Formula	Space group	Case	Method	Remark	Result
NiAs-type IrSb (11-20) surface	-	6.0 Å slab	PET-MAD-S 1.6 (machine-learned potential)	-	surface energy per unit area 1.28 J m⁻²
rhombohedral Br₂Li₄NNa (11-20) surface	No. 166	9.5 Å slab	MGGAC	-	VBM depth below vacuum 3.63 eV
LaNiCu2	R3m	(11-20) surface, 4.1 Å film	HSE	doubtful	electron work function 3.42 eV
orthorhombic LaP₅Y₄	No. 71	-	HSE	-	D(E) averaged from about 0.2 eV below to about 0.2 eV above E_F 0.040 states/eV per atom
hexagonal Au₃Pt (11-20) surface	No. 187	8.4 Å slab	SCAN+rVV10	doubtful: it includes the strain energy of another functional's geometry	surface energy per unit area 1.49 J m⁻²
orthorhombic Ga₂N₈Si₃Zn₃	No. 35	neutral Zn_Ga center (next to 2 N), 32-site supercell, all Δμ = 0 relative to the elemental phases	HSE	doubtful: it includes the strain energy of another functional's geometry	energy of formation 1.83 eV
cubic AlIr₇	No. 225	Hg_Al center, 1 in every 4 substituted	PET-MAD-S 1.6 (machine-learned potential)	-	substitutional energy 3.31 eV
MgTiRh4Zn2	P4/mmm	Al substituting for Zn (site 1 of 2), 1 in 8	vdW-DF2	doubtful: it includes the strain energy of another functional's geometry	substitutional energy -1.75 eV